Simulation summary

At the r²SCAN+D4 level, K5Na3S4 (space group P-43m) (remark: doubtful: it includes the strain energy of another functional's geometry) shows an energy of mixing from Na2S and K2S in the Fm-3m structure of 58.26 meV/atom.